[MS1] pyrite-type PbO2 (Pa-3), substitutional Cl on the O site, sublattice concentration 1/16 (remark: doubtful: it includes the strain energy of another functional's geometry): substitution energy = 1.03 eV
[DFT-HSE06] CuMnBiSe3 (P21/m) (remark: not the ground state): lattice constant a = 8.130 Å, lattice constant b = 4.057 Å, lattice constant c = 8.624 Å, density = 6.822 g/cm³, mean distance to the nearest neighbour = 2.597 Å, β of the conventional cell = 105.0 °